Calculated properties

* (331)-oriented K7Sc8SbSe18 surface (C2/m): r²SCAN+rVV10 ionization potential (IP) 4.90 eV
* In3GaN4 (I-42m): the study of doping limits (r²SCAN, against HSE06's band edges) p-type Fermi-level pinning energy above the valence-band maximum 0.15 eV, n-type dopability limit below the conduction-band minimum (CBM) -2.63 eV
* Ba2SrB3O3N3 (Cc): DD-RSH-CAM calculated DD-RSH-CAM band gap 5.24 eV
* TiTa4N5 (P-62m): r2SCAN atomic volume 11.2 Å^3/atom
* Ca4SiTe2 (I-42d): r2SCAN K_0 39 GPa
* (100)-oriented γ′-vanadium pentoxide surface, on: anion: r2SCAN E_ads(H) on an anion -0.69 eV
* ScZr6TaC8 (Fm-3m): r2SCAN density 7.08 g/cm^3, signed distance to the hull of all other phases (positive above) 13 meV/atom, cohesive energy E_c 7.64 eV/atom, electronic DOS g(E_F) 0.12 per eV per atom
* K6FeSb5S12 (C2): r²SCAN+rVV10 K_0 19 GPa
* Li3Fe3Ga2Se8 (P-4): r2SCAN (remark: the magnetic order is undecided) maximum local magnetic moment 3.50 μ_B, saturation magnetization 0.16 T, abs((N_↑ − N_↓)/(N_↑ + N_↓)) at E_F 93 %, ferromagnetic stabilization energy relative to the lowest competing magnetic order -101 meV per magnetic atom
* PrFeB4 (I4/mmm): r2SCAN density 6.09 g/cm^3, signed distance to the hull of all other phases (positive above) 39 meV/atom, electronic DOS g(E_F) 0.20 per eV per atom
* AgAuF4 (Cmc21): r²SCAN+rVV10 formation energy per atom -1.25 eV/atom
* AgGaSi3H2Br2Cl (P-1): a search for surface states (r²SCAN) semilocal-DFT surface bandgap 2.37 eV
* Al5As3S3 (Pmc21): r²SCAN+rVV10 elastic shear modulus 29 GPa, modulus of elasticity in tension 74 GPa
* Y2MgGeO6 (P21/c): r2SCAN formation energy per atom -3.15 eV/atom
* SmCo2P2 (P4/nmm): r2SCAN (remark: 4f moments left out; the magnetic order is undecided) net spin moment 0.14 Bohr magnetons per atom
* Hf4Nb6CdSn4C8 (P2/m): r2SCAN formation energy per atom -0.65 eV/atom
* beryllium telluride (Pnnm): r²SCAN+rVV10 net spin moment 0.00 Bohr magnetons per atom
* NaCa3AlAs2Se2 (C2/c): r²SCAN+rVV10 net spin moment 0.00 Bohr magnetons per atom
* BaHf20Se12 (P2/m): r2SCAN elastic shear modulus 59 GPa, modulus of elasticity in tension 148 GPa
* Ni8Sn4AsTe7 (P63mc), (0001) surface: the study of adsorption in HSE06+D4 (starting from r²SCAN's structures) COOH adsorption energy (HSE06+D4) -0.94 eV, HCOO adsorption energy (HSE06+D4) -1.02 eV, E_ads(COOH) − E_ads(HCOO) (HSE06+D4) 0.08 eV
* (110)-oriented In5Bi3O surface (I4/mcm): r²SCAN+rVV10 surface energy per unit area 0.48 J/m^2
* Ag3Al2Si3BO12 (P21): HSE06 atomic volume 12.4 Å^3/atom
* Al5O6(AsO4) (P1): r2SCAN atomic volume 9.7 Å^3/atom
* GaV3O9 (P63/m): HSE06 calculated bandgap energy 4.34 eV